Q: What does rSCAN give for 4H-silicon carbide [No. 186] (initial structure: P63mc) (remark: doubtful: it includes the strain energy of another functional's geometry)?
A: The relative energy E$_{rel}$ (reference: C2 structure) is -818.8 meV/atom.

Task: estimate the BLYP+D4 result for stishovite (SiO2) [P42/mnm].
Answer: relative energy E$_{rel}$ (reference: C2 structure) 21.47 meV/atom